We ran r2SCAN with HSE06 band edges on an Y2Au contact on AlSb(001) (remark: this method failed its lab check) and found that its n-type Schottky barrier is 0.27 eV and its p-type Schottky barrier is 1.30 eV. When the a-Mg0.9La0.1O0.64N0.27/Si heterojunction is calculated with r2SCAN with hybrid band edges (remark: a learned potential made the glass; this method failed its lab check), the conduction band discontinuity ΔEc (positive if higher in Mg0.9La0.1O0.64N0.27) is 0.457 eV and the valence band discontinuity ΔEv (positive if higher in Si) is 1.623 eV. We ran r2SCAN with HSE06 band edges on a CoSi2 contact on Si(111), with interfacial Bi (remark: this method failed its lab check) and found that its n-type Schottky barrier is 0.22 eV and its p-type Schottky barrier is 0.90 eV. We ran r2SCAN with HSE06 band edges on a Gd contact on 6H-SiC(0001) (remark: this method failed its lab check; 4f levels left out) and found that its n-type Schottky barrier is 0.98 eV and its p-type Schottky barrier is 1.92 eV. When tetragonal zirconia-structured HfO2(101) with a Pt(111) overlayer is calculated with r2SCAN+rVV10 with HSE06 band edges, the n-type Schottky barrier is 3.25 eV. As measured, Pt on HfO2 has a Schottky barrier for electrons of 3.3 eV (film, from band gap minus valence band offset, XPS). We ran r2SCAN with HSE06 band edges on a ZrRuSi contact on H-terminated diamond(100) (remark: this method failed its lab check) and found that its n-type Schottky barrier is 4.89 eV and its p-type Schottky barrier is 0.41 eV. We ran r2SCAN+rVV10 with HSE06 band edges on NiAl(110) on Cs2SnCl6(110) (remark: this method failed a lab check: a barrier's change between two metals on one substrate) and found that its n-type Schottky barrier is 0.14 eV and its p-type Schottky barrier is 3.78 eV. We ran r2SCAN with HSE06 band edges on PtIn2 on Ge(001) (remark: this method failed its lab check) and found that its n-type Schottky barrier is 0.72 eV and its p-type Schottky barrier is -0.06 eV.